First-principles data

r²SCAN predicts that Pd at the Ta position in B-Ta2O5 in No. 15 (remark: this charge state isn't settled) has a Bader charge of the Pd atom in charge state -3 of 1.21 e and a Bader charge of the Pd atom in charge state -5 of 0.39 e.
r²SCAN predicts that Pd at the Si position in zircon-type HfSiO4 has a Bader charge of the Pd atom in charge state -4 of 0.15 e.
r2SCAN+rVV10 predicts that a top Pd atom (originally bonded to 4 Cl) carrying 1 OCH3 (the surface has 1 Cl fewer) on α-PdCl2(110) (1.55 nm² cell) has a Bader partial charge on the palladium atom of 0.75 e, a Σq_Bader over the ligands of -0.37 e, a displacement of the Pd atom away from the surface of -0.01 Å, a length of the shortest bond between Pd and a surface atom of 2.31 Å and a number of bonds anchoring the palladium atom to the surface that remain of 3.